Simulation summary

Q: What does r²SCAN give for tetragonal ScMg3 (P4/nmm, #129)?
A: The energy above competing phases is 13 meV/atom and the states at Fermi level is 0.37 per eV per atom.